trigonal TaWSSe$_{3}$ (P-3m1), iodine-for-selenium substitution (ISe) (site 2 of 3), 1 out of 18
functional: PET-OMAD-S (machine-learned potential)
remark: doubtful: it includes the strain energy of another functional's geometry
substitution energy: 0.37 eV

WP2 (C2/m), Cl substituting for P (6-fold site), 1 in 24
functional: optPBE-vdW
remark: doubtful: it includes the strain energy of another functional's geometry
substitution energy: 2.09 eV

hexagonal Nb$_{4}$AlSiC$_{2}$ (P-6m2), germanium-for-silicon substitution (GeSi), 1 out of 4
functional: DFT-PBEsol
substitution energy: 0.14 eV

cubic TiRh$_{7}$ (Fm-3m), magnesium-for-titanium substitution (MgTi), 1 out of 4
functional: DFT-PBEsol
remark: doubtful
substitution energy: 1.38 eV